DFT results

Task: estimate the PBE result for the (100) surface of Nb2MoN3 in Cmcm (13.1 Å film).
Answer: electronic DOS in a window of about ±0.2 eV centered on the Fermi energy 0.441 states/eV per atom

Q: What does PBEsol give for the (112̄0) surface of tantalum vanadium carbide TaVC in #156 (slab thickness = 6.0 Å)?
A: The electronic DOS in a window of about ±0.2 eV centered on the Fermi energy is 1.003 states/eV per atom.

Task: estimate the PBEsol result for intermetallic TaGa₂Al in #119.
Answer: electronic DOS in a window of about ±0.2 eV centered on the Fermi energy 0.158 states/eV per atom and mean carrier speed at the Fermi energy 3.859 10⁵ m/s

Q: What does r²SCAN give for a slab cut parallel to the (111) plane of Ru (around 11 angstroms thick, outermost ruthenium swapped out for rhodium)?
A: The electronic DOS in a window of about ±0.2 eV centered on the Fermi energy is 1.216 states/eV per atom.

Q: What does r²SCAN+D3(BJ)-ATM give for intermetallic NaLiGa₈ (010) in #12 (slab thickness = 6.3 Å) (remark: doubtful)?
A: The electronic DOS in a window of about ±0.2 eV centered on the Fermi energy is 0.361 states/eV per atom.

Task: estimate the PBE result for the (001) surface of Ti2NbN3 in I4/mmm (6.4 Å film).
Answer: electronic DOS in a window of about ±0.2 eV centered on the Fermi energy 0.352 states/eV per atom

Task: estimate the r²SCAN result for ε-HfH₂ (100) (slab thickness = 6.9 Å).
Answer: electronic DOS in a window of about ±0.2 eV centered on the Fermi energy 0.305 states/eV per atom

Task: estimate the PBE result for hcp Gd (0001) in #194 (slab thickness = 5.8 Å) (remark: doubtful).
Answer: electronic DOS in a window of about ±0.2 eV centered on the Fermi energy 2.965 states/eV per atom and spin polarization near the Fermi level -36.38 %